DFT results

- VSi₂ (vanadium disilicide) [P6₂22], substrate-free layer, 0.42 nm thick, parallel to the (0001) plane, thickness of 2 atomic planes: r2SCAN (remark: not checked against measurements; magnetic here, unlike the bulk, perhaps spuriously) excess energy over the bulk crystal (0 K) 0.748 eV/atom, excess energy per nominal surface area (0 K) 2.02 J/m²